Computed values

Task: estimate the r²SCAN result for Pd5AgGa in P4/mmm.
Answer: dNN(Pd–Ga) 2.49 angstrom, dNN(Pd–Ag) 2.82 angstrom and dNN(Pd–Pd) 2.82 angstrom